DFT results

Q: What does HSE06 hybrid DFT give for CuMgSi (P4/nmm)?
A: The ΔE_f is -0.13 eV per atom.

Task: estimate the r2SCAN meta-GGA result for GaIn3TeSe3 (Pm) (remark: doubtful).
Answer: m_e* 0.27 m₀

Task: estimate the HSEsol result for Ga5P4As (Imm2).
Answer: calculated bandgap 2.05 eV
In experiments on GaP0.8As0.2 (alloy, F-43m), the band gap is 2.06 eV (polycrystal, indirect, photovoltaic and luminescence).

Task: estimate the DFT (PBEsol) result for B4PAs2Sb (R3m) (+1% biaxial strain in the (11-20) plane, other dimensions held) (remark: without LO-TO splitting).
Answer: ω_max(Γ) 759 cm^-1

Q: What does PET-OMat-S (machine-learned potential) give for TaLuSe4 (P2/c) (-3% uniaxial strain along [010])?
A: The frequency of the lowest Γ-point optical mode (negative values denote imaginary frequencies) is 43.92 cm^-1.

Task: estimate the HSE06+D3 result for Ga2TeS (P-3m1) (+2.25% shear strain between [1-100] and [0001]).
Answer: calculated direct band gap 1.511 eV, elastic strain energy 0.124 meV/atom and shear stress 0.161 GPa

Task: estimate the DFT-LDA result for WTa3Hf2C6 (P-3m1).
Answer: mean density of states in a window of roughly ±0.4 eV centred on E_F 0.309 states/eV per atom

Task: estimate the SevenNet-0 (machine-learned potential) result for Sr2Ba2As2O (I4/mmm).
Answer: Hill-averaged shear modulus G_H 20.49 GPa, Young's modulus (Voigt–Reuss–Hill average) 52.67 GPa, stiffness matrix element C11 78.89 GPa, stiffness matrix element C12 28.82 GPa, stiffness matrix element C13 23.31 GPa and stiffness matrix element C33 62.74 GPa

Task: estimate the DFT-LDA result for In2AlSb3 (Cm).
Answer: ΔE_f 0.01 eV per atom

Task: estimate the r2SCAN meta-GGA result for Zr4SbC2As (P-6m2).
Answer: average volume per atom 17.2 Å³ per atom

Task: estimate the r2SCAN+D3(BJ) result for 1T-TiSe2 (P-3m1) (+2.4% uniaxial strain along [1-100]).
Answer: avg. transverse strain ε_T -0.612 %

Q: What does DFT (PBEsol) give for ZnY2GeO6 (R-3)?
A: The ε(0) is 37.4.

Q: What does HSE06+D3(BJ) give for SNF (P-42_1c) (at 1 GPa) (remark: without LO-TO splitting)?
A: The ω_max(Γ) is 1214 cm^-1.

Q: What does HSE06 hybrid DFT give for In2NiSc3 (P4/mmm)?
A: The calculated bandgap is 0.00 eV.

Task: estimate the HSE06 hybrid DFT result for GaNi4Hf (Cmmm).
Answer: ΔE_f -0.37 eV per atom

Q: What does HSE06 hybrid DFT give for Au2Ge2BiSb (Pm) (remark: doubtful: it relaxed to a cell whose proportions differ from the given one's by over 8%)?
A: The mean density of states in a window of roughly ±0.2 eV centred on E_F is 0.397 states/eV per atom.

Q: What does SevenNet-0 (machine-learned potential) give for Co2AuLa (R3m)?
A: The Hill-averaged shear modulus G_H is 17.12 GPa, the Young's modulus (Voigt–Reuss–Hill average) is 48.32 GPa, the stiffness matrix element C11 is 123.8 GPa, the stiffness matrix element C12 is 85.96 GPa, the stiffness matrix element C13 is 74.99 GPa and the stiffness matrix element C33 is 106.1 GPa.

Task: estimate the HSE06 hybrid DFT result for Mg6Pd2Ga (P-3m1).
Answer: calculated bandgap 0.00 eV

Q: What does HISS give for Al2Zr (P6/mmm) (remark: without LO-TO splitting)?
A: The ω_max(Γ) is 423 cm^-1.

Q: What does r2SCAN meta-GGA give for InZn3AgSe5 (P1) (remark: without LO-TO splitting)?
A: The ω_max(Γ) is 232 cm^-1.

Q: What does r2SCAN meta-GGA give for Co2TaTiSi2 (Amm2) (-1.2% biaxial strain in the (010) plane) (remark: without LO-TO splitting)?
A: The ω_max(Γ) is 439 cm^-1.

Task: estimate the r2SCAN meta-GGA result for GaAlMn2LaB (P4mm).
Answer: magnetic moment per atom 0.78 μB per atom

Q: What does DFT (PBEsol) give for CoNiAgCu (Pmm2)?
A: The ν (Hill average) is 0.349, the longitudinal sound velocity v_l (polycrystalline) is 5.064 km/s, the polycrystalline transverse sound velocity is 2.439 km/s and the Debye temperature from elastic wave velocities is 353.7 K.

Task: estimate the DFT (PBEsol) result for Be2SrP2 (P-3m1).
Answer: stiffness matrix element C13 37.99 GPa, stiffness matrix element C33 180.6 GPa, stiffness matrix element C44 44.28 GPa, ν (Hill average) 0.224, longitudinal sound velocity v_l (polycrystalline) 6.811 km/s and polycrystalline transverse sound velocity 4.062 km/s

Task: estimate the DFT (PBEsol) result for Al3Ga2P3As2 (Imm2).
Answer: direction-averaged hole mass m_h (harmonic mean) 0.245 m₀, Hill-averaged shear modulus G_H 45.32 GPa, Young's modulus (Voigt–Reuss–Hill average) 114.3 GPa, ν (Hill average) 0.261 and hardness (Vickers, empirical estimate) 6.844 GPa

Q: What does r2SCAN meta-GGA give for CuPdYLa (Amm2)?
A: The average volume per atom is 23.7 Å³ per atom.

Task: estimate the r2SCAN+SOC result for LaRbKSbSe4 (P2/m) (remark: doubtful).
Answer: m_e* 0.31 m₀

Task: estimate the r2SCAN meta-GGA result for GaCuRhCa2 (Imm2) (at 2 GPa).
Answer: cell parameter a 4.147 angstrom, lattice constant b 8.882 angstrom, unit-cell parameter c 5.411 angstrom, crystal density 5.272 g cm⁻³, average nearest-neighbor distance 2.695 angstrom and shortest center-to-vertex distance in the Ca coordination polyhedron 3.016 angstrom

Q: What does MACE-MPA-0 (machine-learned potential) give for Ga2CuAgO4 (P-6m2) (at 3 GPa)?
A: The frequency of the lowest Γ-point optical mode (negative values denote imaginary frequencies) is 46.67 cm^-1.

Task: estimate the r2SCAN meta-GGA result for AuCuAg2Sb2 (P-4m2).
Answer: mean density of states in a window of roughly ±0.4 eV centred on E_F 0.290 states/eV per atom, highest Γ-point phonon frequency of the simulation cell 153.7 cm^-1 and energy of mixing ΔE_mix (reference states: AgCuSb and AgAuSb, both in space group P4/nmm) 7.825 meV/atom

Task: estimate the PET-OMat-S (machine-learned potential) result for In5N3Sb2 (R-3m).
Answer: stiffness matrix element C44 11.95 GPa, ν (Hill average) 0.356, longitudinal sound velocity v_l (polycrystalline) 3.631 km/s, polycrystalline transverse sound velocity 1.717 km/s and Debye temperature from elastic wave velocities 215.8 K

Q: What does DFT (PBEsol) give for ZnLi3 (I4/mmm) (on the lattice of Pd3Zn)?
A: The calculated bandgap is 0.00 eV.